reaction Mo(CH2CHCH2)Cp(CO)2* + O* → Mo(CH2CHCH2)(CO)2* + cyclo[CH(O)CHCHCHCH]* on Mo(110) precovered with 9.1 O per nm², 1.75 nm² cell; optB88-vdW//rev-vdW-DF2 (remark: the same calculation in rev-vdW-DF2 missed its lab check on clean surfaces' barriers; the layer rearranges into a higher form than its reference, and a lower one may exist; the clean surface's value is doubtful; the barrier may be too low, as DFT didn't follow the whole path; only an estimate, as no saddle converged; the clean surface's cell may differ in width; it binds differently on the clean surface); transition-state destabilization relative to the clean surface, both energies referenced to the gas (positive = less stable) 2.34 eV
Langmuir–Hinshelwood step RuCl2(CO)3* + B* → RuCl(CO)3* + BCl* on the (0001) surface of Ru precovered with 23.9 B per nm², 1.59 nm² cell; RPBE//rev-vdW-DF2 (remark: the barrier may be too high, as the path starts above the reactants' lowest state; the surface itself rearranges; the layer rearranges into a higher form than its reference, and a lower one may exist; the search may have missed a lower arrangement of the layer; the clean surface's cell may differ in width); transition-state destabilization relative to the clean surface, both energies referenced to the gas (positive = less stable) 2.47 eV